Calculated properties

La4Hf3O12 (R-3) by r2SCAN meta-GGA → cell volume per atom 13.7 A^3/atom
La₃IrCu₅ (P-6m2) by r2SCAN meta-GGA → cell volume per atom 20.9 A^3/atom
Ag2MgSnS4 (I-42m) by HSE06 hybrid DFT → cell volume per atom 24.1 A^3/atom
Pb₂Bi₂Se₅ (P-3m1) by vdW-DF-cx → cell volume per atom 28.5 A^3/atom
MnFeO(BO3) (Pnma) by r2SCAN+U → cell volume per atom 10.2 A^3/atom
Dy₂TeS₂ (Immm) by r2SCAN meta-GGA → cell volume per atom 30.1 A^3/atom
Sc₁₆H (P-3m1), spin-unpolarized by r2SCAN meta-GGA → cell volume per atom 23.4 A^3/atom
Tl24HgZn7Cl40 (I-4m2) by HSEsol → cell volume per atom 27.5 A^3/atom
U2Pt2In (P4/mbm) by r2SCAN meta-GGA → cell volume per atom 22.6 A^3/atom
Sr₂SiO₄ (Pnma) by r2SCAN meta-GGA → cell volume per atom 16.0 A^3/atom
CdIn₂GeAs₄ (I-42m) by r2SCAN+rVV10 → cell volume per atom 26.5 A^3/atom
BiTh₃Te₂ (P4/mmm) by r2SCAN+rVV10 → cell volume per atom 29.0 A^3/atom